HSE06 predicts that ordered Bi2Se0.5Te2.5 (space group C2/m) (remark: doubtful: the gap is so narrow that the bands may be crossed or inverted) has a calculated minimum vertical band gap of 0.372 eV. r2SCAN predicts that a MgNb2Ir2(100) slab (space group P4/mbm) (slab thickness = 3.8 Å) has a work function φ of 4.23 eV. HSE06 predicts that SrTeO4 (space group P2/c) has a calculated minimum vertical band gap of 3.900 eV and a harmonic mean of the directional hole effective masses of 2.485 m_e. PBEsol predicts that iron incorporated on the copper sublattice (FeCu) in CoCu2 (space group I4/mmm) (25% Fe substitution) has a N(E) within ~0.4 eV of E_F of 0.794 states/eV per atom, a spin polarization ratio near the Fermi energy of -52.12 %, a total spin magnetic moment of the cell of 5.61 μB and a largest atomic spin magnetic moment of 2.528 μB. CHGNet 0.3.0 (machine-learned potential) gives Fe5AgGe2 (space group R3m) (pair in the close arrangement) a binding energy E_b of the defect pair (negative for attraction) of -0.138 eV. LDA gives a Rh4Pt(001) slab (space group I4/m) (slab thickness = 7.6 Å) a work function φ of 5.62 eV. r2SCAN predicts that lead incorporated on the bismuth sublattice (PbBi) in PtBiSe (space group P213) (1 out of 8) has a N(E) within ~0.4 eV of E_F of 0.409 states/eV per atom. HSE06 predicts that the (10-10) surface of Sc3IrGa2Al3 (space group P-62m) (11.5 Å film) has a calculated band gap of 0.00 eV.